First-principles data

Crystal	Space group	System	Method	Electron work function [eV]	measured
A15 Mo3Si	-	(100) facet, Mo termination above Mo2Si	DFT-r2SCAN	3.98	-
CaZn2Si2	I4/mmm	(101) surface, ending in half a plane of Ca over Zn	DFT-r2SCAN	2.86	-
Ti2MnGa	P4/mmm	(101) facet, Ti termination above Ga	DFT-r2SCAN	3.92	-
CmPt2	Fd-3m	(111) facet, a half layer of Cm termination above 3 Pt	DFT-r2SCAN	3.19	-
NdZnSn	P63/mmc	(0001) facet, Nd termination above Zn	DFT-r2SCAN	3.03	-
UB12	Fm-3m	(111) facet, 3 B termination above U	DFT-r2SCAN	4.70	UB12 (Fm-3m): work function = 2.96 eV (298 K)
marcasite-type NiSe2	Pnnm	(110) facet, Se termination above Se and 2 Ni	DFT-r2SCAN	5.62	-
Ni3Cu	C2/m	(20-1) surface, ending in Cu over Ni	DFT-r2SCAN	4.56	-
LaBi	Fm-3m	(100) facet, LaBi termination above LaBi	r2SCAN+rVV10	3.80	-
MgCo2B2	I4/mmm	(001) surface, ending in Mg over B	DFT-r2SCAN	3.62	-
MnCo3Ga2	Cmmm	(110) facet, Mn termination above Co	DFT-r2SCAN	3.81	-
Ba2LaFe3O9	P-3m1	(01-12) facet, a half layer of O termination above BaFeO	DFT-r2SCAN	4.44	-
Ca3MgNi2	C2/m	(20-1) surface, ending in half a plane of Ca over Mg	r2SCAN+rVV10	2.64	-
Y2PdCuAl4	Amm2	(001) facet, Y termination above 2 Al and Cu	DFT-r2SCAN	2.90	-
Cu2RuO5	C2/m	(10-1) facet, O termination above O	DFT-r2SCAN	5.99	-
La3Ni2As2N3	I4/mmm	(101) facet, La termination above N and La	DFT-r2SCAN	2.27	-